First-principles data

Compound; Space group; Case; Method; Electron work function [eV]
NbMoN2; P-6m2; (11-20) surface, 8.8 Å film; DFT-PBEsol; 4.18